hybrid DFT (HSE06) gives B on the Al site (B_{Al}) (site 6 of 6) in triclinic Al₆AsPSb₄ in P1 (1 in 24) a substitution energy of 2.50 eV.

DFT (PBEsol) gives a neutral vacant Pd site (Va_{Pd}) in tetragonal ordered Mg₀.₅Zn₀.₅Pd in I4/mmm (32-atom cell, from the pure elements) a defect formation enthalpy ΔHf of 1.75 eV.

hybrid DFT (HSE06) predicts that monoclinic Co₃Cu₂Ni in Pm has a density of electronic states g(E) within roughly 0.4 eV on either side of the Fermi level of 0.299 states/eV per atom, a near-EF spin polarization of -24.16 % and a maximum site-projected spin moment of 2.317 μ_B.

vdW-DF3-opt1 predicts that Zn on the Ga site (Zn_{Ga}) (9-fold site) in hexagonal Ga₄Pd₆Y in P6̄m2 (1 in 12) has a density of electronic states g(E) within roughly 0.4 eV on either side of the Fermi level of 0.407 states/eV per atom.

Measurements on undoped Mg2SiO4 (forsterite, Pnma) find a band gap of 8.8 eV. DFT (PBEsol) predicts that Hf substituting for Mg (site 2 of 2) in Mg2SiO4 in P-3m1 (1 in 12) has a computed widest DOS gap near the Fermi level EF of 4.192 eV and a computed energy gap between occupied and unoccupied states of 0.410 eV.

rev-vdW-DF2 gives W2S3Se in R3m a computed band gap of 0.92 eV.

HSE03 predicts that a neutral Te-on-Hg antisite (site 3 of 3) in MgHg3Zn2Te6 in P3m1 (36-atom cell) has a computed widest DOS gap near the Fermi level EF of 0.734 eV and a computed energy gap between occupied and unoccupied states of 0.734 eV.

DFT-LDA gives a neutral vacant Cu site (Va_{Cu}) in hexagonal AlCaCu₂ in P6₃/mmc (32-atom cell, from the pure elements) (remark: doubtful: it includes the strain energy of another functional's geometry) a defect formation enthalpy ΔHf of 1.07 eV.

DFT-LDA gives Ag on the Mg site (Ag_{Mg}) in tetragonal Ga₃MgY₄ in P4/mmm (1 in 4) (remark: doubtful: it includes the strain energy of another functional's geometry) a substitution energy of -0.63 eV.

DFT (r2SCAN) gives Pb substituting for Ti (site 1 of 6) in Ti6V2CN3 in Cm (1 in 18) a unit-cell parameter a of 9.800 Å, a lattice constant b of 4.015 Å, a length of lattice vector c of 8.595 Å, an average of the 3 shortest interatomic distances from the doping site of 2.488 Å and a relative change in mean atomic volume of 2.370 %.

DFT (r2SCAN) predicts that Hg on the Zn site (Hg_{Zn}) (site 1 of 3) in monoclinic Cd₂MgS₆Zn₃ in Cm (1 in 9) has a unit-cell parameter a of 14.70 Å, a lattice constant b of 3.965 Å, a length of lattice vector c of 9.511 Å, an average of the 4 shortest interatomic distances from the doping site of 2.559 Å and a relative change in mean atomic volume of 1.538 %.

HISS predicts that Mn substituting for In (site 2 of 2) in γ-InSe in R3m (1 in 14) has a total magnetization of the cell of 4 μ_B and a maximum site-projected spin moment of 4.412 μ_B.

DFT-LDA gives the (001) surface of Ge2Si in C2 (12.1 Å film, hydrogen-capped) (remark: doubtful: it includes the strain energy of another functional's geometry) a γ (relative to bulk and molecular H₂) of 0.062 J/m2.

r2SCAN+rVV10+SOC gives Ca2Cu8Al15Pb in C2 a density of electronic states g(E) within roughly 0.4 eV on either side of the Fermi level of 0.234 states/eV per atom.

DFT (r2SCAN) gives a (100) film of Ca₂CuPd₂ (about 7 Å thick (on the ordered crystal's own axes)) a work function Φ of 3.30 eV.

DFT (r2SCAN) predicts that a neutral vacant Sc site (Va_{Sc}) in orthorhombic CaN₄Sc₂Si in Cmcm (48-atom cell) has a mean radial displacement of the defect's first coordination shell (positive outward) of 0.106 Å and a maximum host-atom displacement of 0.173 Å.

M06-SX gives Au on the Cu site (Au_{Cu}) in tetragonal Cu₂Se₄SnZn in I4̄2m (1 in 8) a computed energy gap between occupied and unoccupied states of 0.758 eV.

DFT (r2SCAN) predicts that Sn on the Co site (Sn_{Co}) in γ′-Co₃Ti (1 in 24) (remark: doubtful: the cells may differ in a second way, such as a distortion that only some of them made, so their differences needn't come from the stated change) has an average of the 12 shortest interatomic distances from the doping site of 2.665 Å and a relative change in mean atomic volume of 2.377 %.

MACE-MPA-0 (machine-learned potential) predicts that monoclinic AlGa₂O₆Sc in C2/c has a Hill-averaged shear modulus GH of 77.51 GPa, a Hill-averaged Young's modulus of 200.3 GPa, a νH of 0.292, a polycrystalline longitudinal sound velocity of 7.571 km s⁻¹, a vt (polycrystal) of 4.103 km s⁻¹ and a Debye temperature from elastic wave velocities of 611.3 K.

PBEsol+D3 gives monoclinic InSbSe in Pm a computed band gap of 0.82 eV.

DFT (PBEsol) predicts that Ru on the Co site (Ru_{Co}) (site 3 of 4) in rhombohedral Co₄Ir₃ in R3m (25% Ru) has a unit-cell parameter a of 2.640 Å, a length of lattice vector c of 43.90 Å, an average of the 12 shortest interatomic distances from the doping site of 2.630 Å and a relative change in mean atomic volume of 2.882 %.

vdW-DF3-opt1 gives Hf on the Ti site (Hf_{Ti}) (6-fold site) in orthorhombic Nb₃Si₄Ti₃ in Amm2 (1 in 9) a density of electronic states g(E) within roughly 0.4 eV on either side of the Fermi level of 0.422 states/eV per atom.

DFT-LDA gives the (001) surface of wolframite-type MgMoO4 in P2/c (9.8 Å film) (remark: doubtful: it includes the strain energy of another functional's geometry) a surface energy σ of 1.40 J/m2.

rVV10 gives a sheet of rhombohedral Br₆Cu₂Mo in R3̄ (2 layers) a density of electronic states g(E) within roughly 0.2 eV on either side of the Fermi level of 0.567 states/eV per atom, a near-EF spin polarization of 97.01 % and a maximum site-projected spin moment of 1.811 μ_B.

DFT (r2SCAN) predicts that Si on the Ga site (Si_{Ga}) (site 3 of 3) in tetragonal As₆Ga₅In in P4̄m2 (1 in 20) has a substitution energy of 1.58 eV.

DFT (r2SCAN) predicts that Co4AsSb3 in Pmm2 has a unit-cell parameter a of 3.768 Å, a lattice constant b of 5.126 Å and a length of lattice vector c of 6.538 Å.

r2SCAN+rVV10+SOC predicts that the (10-10) surface of Y3Pt2AgIn3 in P-62m (13.3 Å film) has a work function Φ of 3.59 eV.

PBEsol+DMFT predicts that As on the S site (As_{S}) (next to 1 Cr, 2 Ga and 1 Mg) in orthorhombic CrGaMgS₄ in Imma (1 in 16) has a largest paramagnetic-state d-shell local moment at long times of 3.205 μ_B and a maximum short-time (τ = 0) d-shell moment of 3.418 μ_B.

hybrid DFT (HSE06) gives Ta substituting for U in KU2Se6 in Immm (25% Ta) a total magnetization of the cell of 7.136 μ_B and a maximum site-projected spin moment of 1.975 μ_B.

DFT (r2SCAN) predicts that rhombohedral ordered Ga₀.₂Al₀.₈As₀.₂Sb₀.₈ in R3m has a unit-cell parameter a of 4.304 Å, a length of lattice vector c of 52.62 Å, a crystallographic density Dx of 4.364 g/cc, a mean nearest-neighbour distance of 2.606 Å and a closest atom–atom distance of 2.462 Å.

hybrid DFT (HSE06) predicts that monoclinic CuO₈P₃ in C2/m has a unit-cell parameter a of 7.724 Å, a lattice constant b of 4.817 Å, a length of lattice vector c of 8.545 Å, a crystallographic density Dx of 3.051 g/cc, a mean nearest-neighbour distance of 1.552 Å and an avg. distance from Cu to its 2 NNs of 1.840 Å.

DFT (r2SCAN) gives Ta on the Ga site (Ta_{Ga}) in tetragonal Ga₂S₂Te in I4₁md (1 in 16) a total magnetization of the cell of 2 μ_B and a maximum site-projected spin moment of 1.001 μ_B.